Computed values

Sc<sub>5</sub>SiTe<sub>4</sub>(100) surface [I4/m], film thickness 13.6 Å by HSE12s => calculated band gap 0.0 eV
MoSi<sub>4</sub>Ti [C2/m] by HSE03 => calculated band gap 0.0 eV
O<sub>2</sub>RbSc, thin film exposing the (110) face, ca. 10 Å thick, in the ordered crystal's own setting, outermost Rb sites occupied by K by HISS => calculated band gap 4.7 eV
NaAgInGaTe4 [I-4] by r²SCAN => calculated band gap 0.6 eV
Br<sub>6</sub>Ca<sub>2</sub>Hg [C2/m], two-dimensional structure, 1L nanosheet by HSE06+D3(BJ) => calculated band gap 3.5 eV
chalcopyrite CdSb<sub>2</sub>Sn(110) surface, film thickness 9.2 Å by HISS+SOC => calculated band gap 0.8 eV
CoGeV(100) surface [Pnma], film thickness 14.9 Å by GGA-PBEsol => calculated band gap 0.0 eV
ordered NaCl<sub>0.8</sub>Br<sub>0.2</sub> [C2/m] by HISS => calculated band gap 6.4 eV
Mg<sub>3</sub>MnO<sub>4</sub>(100) surface [I4/mmm], film thickness 8.5 Å by HSE12 (remark: not the ground state) => calculated band gap 2.4 eV
TeSe [P212121], (010) surface, 16.4 Å film by HSEsol => calculated band gap 0.0 eV; vs experimental value: bulk Se0.5Te0.5 (alloy, P3121): optical gap = 0.75 eV (approximate, nominal composition, optical absorption)
AgAuHfZr(110) surface [P4mm], film thickness 7.3 Å by GGA-PBEsol => calculated band gap 0.0 eV
Cu<sub>3</sub>Ge<sub>2</sub>NiSi<sub>2</sub>Sr<sub>4</sub> [Fmm2] by LDA => calculated band gap 0.0 eV
AuCuSn<sub>3</sub>(010) surface [P-1], film thickness 13.8 Å by HSEsol => calculated band gap 0.0 eV
Ca<sub>2</sub>CuNi(11-20) surface [R3m], film thickness 4.0 Å by r²SCAN => calculated band gap 0.0 eV
InPd(001) surface [P2<sub>1</sub>3], film thickness 7.8 Å by LDA => calculated band gap 0.0 eV; vs experimental value: bulk InPd (B2, Pm-3m): band gap = 0 eV (a metal, no gap)
AgIr<sub>2</sub>Mg<sub>6</sub>(11-20) surface [P-3m1], film thickness 4.5 Å by HSE => calculated band gap 0.0 eV